DFT results

crystal  space group  system  measured  functional  remark  result
LiScIrSb  No. 216  -  -  PET-OMAD-S (machine-learned potential)  -  bulk elastic modulus 123 GPa
NbVF6  Fm-3m  Mo substituting for Nb, 1 in 4  -  r2SCAN+rVV10  not the ground state  energy of substitution 1.32 eV
Nb2WS4Se2  -  antimony-for-selenium substitution (SbSe) in a sheet, substituted fraction x = 1/8  -  LDA  doubtful  work function 6.06 eV
Zr2B  No. 166  -  -  optB88-vdW  -  near-Fermi-level density of states (DOS, window half-width ≈ 0.4 eV) 0.705 states/eV per atom
Zr3CoNi2Al3  -  (10-10)-oriented film, approximately 12 Å thick, indexed in the ordered unit cell, with Pt on the outermost Ni sites  -  HSE06  -  calculated electronic band gap 0.00 eV
Hg2ZnO3  No. 36  neutral vacant oxygen site (VO) (2-fold site), 36-atom supercell  -  r2SCAN  -  average outward displacement of the defect's nearest neighbors 0.311 Å; largest atomic shift in the host crystal 0.458 Å
Hf4S5Se3  No. 156  neutral vacant selenium site (VSe) (site 1 of 3), 36-atom simulation cell, with respect to the elemental phases  -  PET-OMat-S+D3(BJ) (machine-learned potential)  -  defect formation enthalpy ΔH_f 3.13 eV
SrPtGa  No. 187  -  -  PET-OMAD-S (machine-learned potential)  without LO-TO splitting  ω_max(Γ) 210 1/cm
K4BiSb3S4Se4  Cm  -  -  r2SCAN  doubtful: it includes the strain energy of another functional's geometry  mixing energy relative to KBiSSe and KSbSSe in the Cm structure 3.984 meV/atom
Hf2PtNiSi2  No. 160  (11-20) slab, film thickness 4.2 Å  -  LDA  doubtful: it includes the strain energy of another functional's geometry  surface energy σ 2.34 J m-2
BaPd2SnSb  No. 129  (100) slab, film thickness 7.0 Å  -  r2SCAN+SOC  -  work function 3.53 eV
Pd2Cd3In3  No. 38  -  -  r2SCAN  -  average distance from Cd to its 3 nearest neighbors 2.844 Å
Zr8C4N  No. 166  -  -  PET-MAD-S 1.6 (machine-learned potential)  -  E_f -1.02 eV per atom
CrTiZrN3  No. 107  (110) slab, film thickness 4.3 Å  -  HSE06  doubtful: it includes the strain energy of another functional's geometry  surface energy σ 1.15 J m-2
Ag3Cu2Al3  No. 160  (11-20) slab, film thickness 7.1 Å  -  PBEsol  -  calculated electronic band gap 0.00 eV
BaCa2Mg2Sn2  No. 166  silver-for-magnesium substitution (AgMg), substituted fraction x = 1/8  -  HSE06  -  near-Fermi-level density of states (DOS, window half-width ≈ 0.4 eV) 0.175 states/eV per atom
Pd5Au2Zn2  No. 12  (010) slab, film thickness 7.9 Å  -  PBEsol  -  work function 5.01 eV
K2NaCdF6  No. 87  neutral hydrogen at an interstitial site (H_i), 30-atom simulation cell, with respect to the elemental phases  -  r2SCAN+SOC  -  defect formation enthalpy ΔH_f -3.37 eV
Mg2C3  Pnnm  -  Mg2C3 (β, monoclinic, C2/m): bulk modulus 103 GPa  Hartree-Fock  -  bulk elastic modulus 94 GPa
MgMn2P2O8F2  No. 2  neutral vacant oxygen site (VO) (site 4 of 4), 30-atom supercell  -  r2SCAN  doubtful  calculated widest gap in the density of states around E_F 0.773 eV
Rh5Al  No. 65  indium-for-aluminum substitution (InAl), substituted fraction x = 1/6  -  PET-MAD-S 1.6 (machine-learned potential)  -  energy of substitution 1.39 eV
Hf6Co4Si3Ge3  No. 38  -  -  SevenNet-0 (machine-learned potential)  -  mean atomic volume 15.7 Å³ per atom
BaCa2Au2  I4/mmm  -  -  r2SCAN+SOC  doubtful: it includes the strain energy of another functional's geometry  E_f -0.66 eV per atom
CdHg3SeS3  No. 160  -  -  HSE06  doubtful: it includes the strain energy of another functional's geometry  mixing energy relative to CdHg3Se4 and CdHg3S4 in the P-43m structure 4.347 meV/atom